- amorphous InGaZnO4 (cooled at 3 K/ps), O atom (bonded to 1 In and 2 Ga; 2.71 Å from the defect) at interstitial H (charge -1; as H on metal; nearest metals In at 1.8 Å, Ga at 2.1 Å, Ga at 2.6 Å, Ga at 2.8 Å and Ga at 2.8 Å): DFT-r2SCAN (remark: not checked against measurements; a learned potential made the glass; usually not the lowest form at this charge; includes a lasting rearrangement of the glass; without the cell's charged background, about 0.2 eV higher per unit of positive charge; with the core hole its sign may differ) ΔEB(O 1s, initial state) with respect to the pristine-film O average 0.01 eV, O 1s BE shift (initial state only, same atom, defective minus pristine) -0.30 eV